1. monoclinic ZrO2 (P21/c), Ti on Zr's site next to a vacancy of O, charge -1, spin 1/2, on the O site with 3 Zr at a mean 2.09 Å, about C1 symmetry, nucleus: O with 3 Zr at 2.12 to 2.20 Å and 1 Ti at 2.40 Å, 2.4 Å from the atom with the most spin: HSE smallest-magnitude principal value of the ¹⁷O hyperfine tensor -5.23 MHz, ¹⁷O A-tensor eigenvalue of intermediate magnitude -6.28 MHz, largest-magnitude principal value of the ¹⁷O hyperfine tensor -7.67 MHz, core-polarization contribution to the ¹⁷O isotropic hyperfine coupling constant 0.01 MHz
2. θ-Al2O3 (C2/m), Hf on Al's site next to Si on Al's site, charge +1, spin 1/2, on the Al site with 4 O at a mean 1.77 Å and the Al site with 6 O at a mean 1.93 Å, about Cs symmetry, nucleus: O with 3 Al at 1.78 to 1.84 Å, 3.14 Å from the atom with the most spin: HSE (remark: this charge is never the stable one) smallest-magnitude principal value of the ¹⁷O hyperfine tensor -90.2 MHz, ¹⁷O A-tensor eigenvalue of intermediate magnitude -91.3 MHz, largest-magnitude principal value of the ¹⁷O hyperfine tensor -120 MHz, core-polarization contribution to the ¹⁷O isotropic hyperfine coupling constant 5.93 MHz
3. m-HfO2, rhodium interstitial defect, charge +2, spin 1/2, about Ci symmetry, nucleus: O with 1 Rh at 2.00 Å and 3 Hf at 2.13 to 2.21 Å, 2.0 Å from the atom with the most spin, mean of 2 alike: HSE smallest-magnitude principal value of the ¹⁷O hyperfine tensor 0.80 MHz, ¹⁷O A-tensor eigenvalue of intermediate magnitude -0.97 MHz, largest-magnitude principal value of the ¹⁷O hyperfine tensor -9.67 MHz, core-polarization contribution to the ¹⁷O isotropic hyperfine coupling constant 0.97 MHz
4. beta-Ga2O3, pair made of calcium at the gallium position and a vacant oxygen site, charge 0, spin 1/2, on the O site with 3 Ga at a mean 1.91 Å and the Ga site with 6 O at a mean 2.00 Å, about C1 symmetry, nucleus: O with 3 Ga at 1.83 to 1.95 Å, 1.83 Å from the atom with the most spin: HSE (remark: this charge is never the stable one) smallest-magnitude principal value of the ¹⁷O hyperfine tensor -38.3 MHz, ¹⁷O A-tensor eigenvalue of intermediate magnitude -38.9 MHz, largest-magnitude principal value of the ¹⁷O hyperfine tensor -71.2 MHz, core-polarization contribution to the ¹⁷O isotropic hyperfine coupling constant 8.06 MHz